- AgNb2 (space group #129): DFT (r2SCAN) electronic density of states near the Fermi level (within about 0.2 eV) 0.763 states/eV per atom
- Pd3TeSSe4 (space group P3m1), +1.5% biaxial strain in the (0001) plane, other dimensions held: DFT (r2SCAN) electronic density of states near the Fermi level (within about 0.2 eV) 0.420 states/eV per atom
- MoRu9 (space group #187): N12 electronic density of states near the Fermi level (within about 0.2 eV) 0.878 states/eV per atom
- BiSn3 (space group #122): rMS-RPBEl electronic density of states near the Fermi level (within about 0.2 eV) 0.503 states/eV per atom